Compound & System & Functional & Remark & Result \\
\hline
amorphous SiO2 film surface with an areal OH density of 4.1/nm² & reaction O-H* + MoCp2H2 → O-MoH(C5H5)2* + H2 (MoCp2H2 = bis(cyclopentadienyl)dihydridomolybdenum) at a full inhibitor layer of bis(dimethylamino)dimethylsilane (bound by SiMe2(NMe2)2 + H* → SiC4H12N* + C2H7N; 2.1 per nm²), 1.45 nm² slab cell, gas phase at 10 Pa & transition-state theory on HSE06-D3(BJ)//r2SCAN+rVV10 & not checked against measurements; one patch of a glass that a learned potential made; the separated products may be too high; the slab has a lower form; with estimated vibrations & −k_B d ln k_des/d(1/T) of the gaseous product at 250 °C 0.08 eV; lg(k_des/s⁻¹) for gaseous product desorption, T = 250 °C 11.5 \\
amorphous Al2O3 surface with 7.2 F atoms per nm² & reaction F* + HfCl4 → Cl* + HfFCl3, 1.11 nm² slab cell, gas phase at 10 Pa & transition-state theory on ωB97M-V//r2SCAN+rVV10 & not checked against measurements; one patch of a glass that a learned potential made; other bonds change too; the slab has a lower form; with estimated vibrations & −k_B d ln k_des/d(1/T) of the gaseous product at 250 °C 1.56 eV; lg(k_des/s⁻¹) for gaseous product desorption, T = 250 °C 3.3 \\
amorphous TiO2 with 4.1 OH per nm² & reaction O-H* + Hf(NMe2)4 → O-Hf(NMe2)3* + HNMe2 (Hf(NMe2)4 = tetrakis(dimethylamido)hafnium) at a full inhibitor layer of pyridine (bound by pyridine + H* → C5H6N*; 1.4 per nm²), less one molecule per cell,, 1.46 nm² cell, gas at 10 Pa & transition-state theory on r2SCAN+rVV10 & not checked against measurements; one patch of a glass that a learned potential made; with estimated vibrations & −k_B d ln k_des/d(1/T) of the gaseous product at 250 °C 1.33 eV; log₁₀ of the Arrhenius prefactor for desorption of the gaseous reaction product, in s⁻¹, at 250 °C 18.0; lg(k_des/s⁻¹) for gaseous product desorption, T = 250 °C 5.2 \\
amorphous Si3N4 with 4.3 NH2 and 4.3 NH per 100 Å² of surface & reaction C7H5O2* + H* → PhCOOH at a full inhibitor layer of benzoic acid (bound by PhCOOH + NH2* → C7H5O2* + NH3; 4.3 per nm²), 1.16 nm² of surface per supercell & transition-state theory on optB88-vdW//r2SCAN+rVV10 & r2SCAN+rVV10 missed its lab check on layers' densities and losses; its edge-sharing tetrahedra may be unusually reactive; one patch of a glass that a learned potential made; other bonds change too; the slab has a lower form & −k_B d ln k_des/d(1/T) of the gaseous product at 250 °C 1.22 eV; lg(k_des/s⁻¹) for gaseous product desorption, T = 250 °C 6.2 \\
amorphous HfO2 film surface with an areal OH density of 6.7/nm² & reaction O-H* + Ru(EtCp)2 → O-Ru(EtCp)* + EtCpH (Ru(EtCp)2 = bis(ethylcyclopentadienyl)ruthenium) at a full inhibitor layer of acetic acid (bound by AcOH + OH* → C2H3O2* + H2O; 6.7 per nm²), less one molecule per cell,, 1.19 nm² slab cell, gas phase at 10 Pa & transition-state theory on optB88-vdW//r2SCAN+rVV10 & not checked against measurements; a surface atom is drawn up, over an unknown barrier; one patch of a glass that a learned potential made; other bonds change too; with estimated vibrations & −k_B d ln k_des/d(1/T) of the gaseous product at 250 °C 1.18 eV; lg(k_des/s⁻¹) for gaseous product desorption, T = 250 °C 7.3 \\
amorphous Ta2O5 with 4.7 OH per nm² & reaction O-H* + Hf(MeCp)2Me2 → O-Hf(MeCp)2Me* + CH4 (Hf(MeCp)2Me2 = dimethylbis(methylcyclopentadienyl)hafnium), 1.27 nm² cell, gas at 10 Pa & transition-state theory on rev-vdW-DF2//r2SCAN+rVV10 & not checked against measurements; one patch of a glass that a learned potential made; the slab has a lower form & −k_B d ln k_des/d(1/T) of the gaseous product at 250 °C 0.11 eV; lg(k_des/s⁻¹) for gaseous product desorption, T = 250 °C 12.1 \\